Within PBE, CoCrAsO6 (P42nm) is found to have a shear modulus of 118 GPa and a Young's modulus of elasticity of 302 GPa.

Within r²SCAN+rVV10, BaThAs₂ (R3̄m) is found to have a shear modulus of 38 GPa and a Young's modulus of elasticity of 96 GPa.

CeNiF₆ (R3̄) was studied in r²SCAN+U, where its shear modulus equals 18.6 GPa and its Young's modulus of elasticity equals 38 GPa.

Within PBE, Mn3Si (P63/mmc) is found to have a shear modulus of 68 GPa and a Young's modulus of elasticity of 182 GPa.

TaFeB (P-62m) was studied in PBE, where its shear modulus equals 169.7 GPa and its Young's modulus of elasticity equals 422 GPa.

Within r²SCAN+rVV10, Ti₂SnGeO₆ (R3) is found to have a shear modulus of 29.2 GPa and a Young's modulus of elasticity of 72.7 GPa.

V₃PtC (Pm3̄m) was studied in r2SCAN, where its shear modulus equals 138.9 GPa and its Young's modulus of elasticity equals 346 GPa.

Within r2SCAN, RbPuO3 (I4/mcm) is found to have a shear modulus of 60 GPa and a Young's modulus of elasticity of 146 GPa.

Within r2SCAN, YCuSn (P6₃/mmc) is found to have a shear modulus of 49 GPa and a Young's modulus of elasticity of 122 GPa.

Within r²SCAN+U, NaMnO₂ (Cm) is found to have a shear modulus of 50.4 GPa and a Young's modulus of elasticity of 130 GPa.

Within r2SCAN, CoO2H (R-3m) is found to have a shear modulus of 78 GPa and a Young's modulus of elasticity of 211 GPa.

TlSc₂O₃Cl₃ (P3̄m1) was studied in r²SCAN+rVV10, where its shear modulus equals 21 GPa and its Young's modulus of elasticity equals 55 GPa.

Within r2SCAN, TiPtAs (Pnma) is found to have a shear modulus of 53 GPa and a Young's modulus of elasticity of 144 GPa.

Within r2SCAN, ZrBeSi (I4₁md) is found to have a shear modulus of 120.2 GPa and a Young's modulus of elasticity of 282 GPa.

Within PBE, V₃O₂N₂H (P6̄m2) is found to have a shear modulus of 129 GPa and a Young's modulus of elasticity of 336 GPa.

BaMg2N2 (P-3m1) was studied in r2SCAN, where its shear modulus equals 63 GPa and its Young's modulus of elasticity equals 154 GPa.

Within r2SCAN, Ba₂MgO₃ (Cmc2₁) is found to have a shear modulus of 27 GPa and a Young's modulus of elasticity of 71 GPa.

antiperovskite Rb₃AuO was studied in r2SCAN, where its shear modulus equals 10.4 GPa and its Young's modulus of elasticity equals 26 GPa.

Within PBE, MnFe₃ (P6₃/mmc) is found to have a shear modulus of 140 GPa and a Young's modulus of elasticity of 333 GPa.

Cs2V2O5 (C2/m) was studied in r2SCAN, where its shear modulus equals 29 GPa and its Young's modulus of elasticity equals 75 GPa.

Na₂NiO₂ (Immm) (spin-paired calculation) was studied in r2SCAN, where its shear modulus equals 29 GPa and its Young's modulus of elasticity equals 79 GPa.

MoRuGe (Pnma) (spin-paired calculation) was studied in r2SCAN, where its shear modulus equals 75 GPa and its Young's modulus of elasticity equals 204 GPa.

NaH2IO5 (P-1) was studied in r²SCAN+rVV10, where its shear modulus equals 18 GPa and its Young's modulus of elasticity equals 45 GPa.

RbPtPb₃ (P6₃/mmc) was studied in r²SCAN+rVV10, where its shear modulus equals 8 GPa and its Young's modulus of elasticity equals 21 GPa.